Calculated properties

amorphous InGaZnO4, O atom (bonded to 2 In and 1 Ga; 2.60 Å from the defect) at interstitial H (charge -1; as H on metal; nearest metals In at 1.7 Å, Ga at 1.9 Å, Ga at 2.9 Å, In at 3.4 Å and In at 3.5 Å)
functional: r²SCAN
remark: such values missed their lab check; a learned potential made the glass; usually not the lowest form at this charge
quadrupole coupling C_Q of ¹⁷O: 3.75 MHz
field-gradient asymmetry η: 0.30

non-crystalline In-Zn oxide of metal composition In:Zn = 1:3, O atom (bonded to 1 In and 3 Zn; 2.60 Å from the defect) at an O vacancy holding one H (charge +1; as H on metal; the missing O was bonded to 1 In and 3 Zn; nearest metals Zn at 1.9 Å, In at 2.1 Å, Zn at 2.3 Å, Zn at 2.8 Å and Zn at 3.2 Å)
functional: LAK on r2SCAN geometries
remark: such values missed their lab check; a learned potential made the glass; the sign means little, as η is near 1
quadrupole coupling C_Q of ¹⁷O: -1.71 MHz

amorphous In-Ga-Zn-O (In:Ga:Zn = 1:2:1), O atom (bonded to 1 In and 2 Ga; 2.51 Å from the defect) at an O vacancy holding one H (charge +1; as H on metal; the missing O was bonded to 1 In, 1 Ga and 1 Zn; nearest metals Ga at 1.8 Å, In at 2.1 Å, Zn at 2.5 Å, Ga at 2.8 Å and Zn at 3.4 Å)
functional: r²SCAN
remark: such values missed their lab check; a learned potential made the glass
quadrupole coupling C_Q of ¹⁷O: 4.48 MHz
field-gradient asymmetry η: 0.71

non-crystalline In-Zn oxide of metal composition In:Zn = 5:1, O atom (bonded to 4 In; 3.11 Å from the defect) at an O vacancy holding one H (charge +1; as H on metal; the missing O was bonded to 4 In; nearest metals In at 2.0 Å, In at 2.2 Å, In at 2.8 Å, In at 3.0 Å and In at 3.6 Å)
functional: HSE06 on r2SCAN geometries
remark: such values missed their lab check; a learned potential made the glass
quadrupole coupling C_Q of ¹⁷O: 2.48 MHz

amorphous In-Ga-Zn-O (In:Ga:Zn = 2:1:3), O atom (bonded to 1 In and 3 Zn; 3.92 Å from the defect) at an O vacancy holding one H (charge -1; as H on metal; the missing O was bonded to 2 In and 2 Zn; nearest metals Zn at 1.9 Å, In at 1.9 Å, Zn at 2.3 Å, In at 2.6 Å and Zn at 3.7 Å)
functional: HSE06 on r2SCAN geometries
remark: such values missed their lab check; a learned potential made the glass; it may ionize in a larger cell; metals trap two of the electrons, and in HSE06 such forms are almost never as stable as charge +1
quadrupole coupling C_Q of ¹⁷O: -1.80 MHz

amorphous In-Ga-Zn oxide (In:Ga:Zn = 2:1:2), O atom (bonded to 1 Ga and 2 Zn; to 2 Ga and 1 Zn without the defect; 2.90 Å from the defect) at an O vacancy holding one H (charge +1; as H on metal; the missing O was bonded to 1 In and 2 Ga; nearest metals Ga at 2.1 Å, Ga at 2.4 Å, In at 2.7 Å, Zn at 3.2 Å and Zn at 3.2 Å)
functional: HSE06 on r2SCAN geometries
remark: such values missed their lab check; a learned potential made the glass
quadrupole coupling C_Q of ¹⁷O: 4.62 MHz

amorphous In-Zn oxide (In:Zn = 1:1), O atom (bonded to 3 In and 1 Zn; 3.04 Å from the defect) at an O vacancy holding two H (charge 0; as two H on metals; the missing O was bonded to 2 In and 1 Zn; nearest metals Zn at 1.9 Å, In at 2.0 Å, In at 2.1 Å, In at 3.1 Å and In at 3.4 Å)
functional: LAK on r2SCAN geometries
remark: such values missed their lab check; a learned potential made the glass; includes a lasting rearrangement of the glass; the sign means little, as η is near 1
quadrupole coupling C_Q of ¹⁷O: -1.63 MHz

amorphous In-Ga-Zn-O (In:Ga:Zn = 2:3:1), O atom (bonded to 1 In and 2 Ga; 2.80 Å from the defect) at an O vacancy holding two H (charge +2; as one H on metal and a hydroxyl; the missing O was bonded to 2 In, 1 Ga and 1 Zn; nearest metals Ga at 1.8 Å, In at 2.2 Å, Zn at 2.5 Å, In at 2.5 Å and In at 3.6 Å)
functional: r²SCAN
remark: such values missed their lab check; a learned potential made the glass
quadrupole coupling C_Q of ¹⁷O: 4.91 MHz
field-gradient asymmetry η: 0.40

amorphous In-Ga-Zn oxide (In:Ga:Zn = 3:1:1), O atom (bonded to 1 In, 1 Ga and 1 Zn at 1.84 to 2.21 Å), defect-free, quenched sample 3
functional: HSE06 on r2SCAN geometries
remark: such values missed their lab check; a learned potential made the glass
quadrupole coupling C_Q of ¹⁷O: 4.56 MHz

amorphous In-Ga-Zn oxide (In:Ga:Zn = 5:1:3), O atom (bonded to 1 In, 1 Ga and 2 Zn; 3.17 Å from the defect) at interstitial H (charge +1; as a hydroxyl; nearest metals Zn at 2.2 Å, Ga at 2.5 Å, In at 2.7 Å, In at 2.7 Å and In at 2.7 Å)
functional: LAK on r2SCAN geometries
remark: such values missed their lab check; a learned potential made the glass; the structure isn't a minimum in HSE06
quadrupole coupling C_Q of ¹⁷O: 2.98 MHz

amorphous In-Ga-Zn-O (In:Ga:Zn = 2:1:1), O atom (bonded to 1 In, 1 Ga and 2 Zn; 2.73 Å from the defect) at an O vacancy holding one H (charge -1; as H on metal; the missing O was bonded to 3 In and 1 Zn; nearest metals In at 2.0 Å, In at 2.1 Å, Zn at 2.3 Å, In at 2.5 Å and Zn at 3.3 Å)
functional: HSE06 on r2SCAN geometries
remark: such values missed their lab check; a learned potential made the glass; it may ionize in a larger cell; metals trap two of the electrons, and in HSE06 such forms are almost never as stable as charge +1; includes a lasting rearrangement of the glass
quadrupole coupling C_Q of ¹⁷O: 3.06 MHz

amorphous In-Ga oxide (In:Ga = 1:1), O atom (bonded to 4 In; to 3 In and 1 Ga without the defect; 3.38 Å from the defect) at interstitial H (charge -1; as a hydroxyl; nearest metals Ga at 2.4 Å, In at 2.6 Å, In at 2.7 Å, Ga at 2.8 Å and Ga at 2.9 Å)
functional: r²SCAN
remark: such values missed their lab check; a learned potential made the glass; the structure isn't a minimum in HSE06; metals trap two of the electrons, and in HSE06 such forms are almost never as stable as charge +1; includes a lasting rearrangement of the glass; the sign means little, as η is near 1
quadrupole coupling C_Q of ¹⁷O: -2.75 MHz
field-gradient asymmetry η: 0.98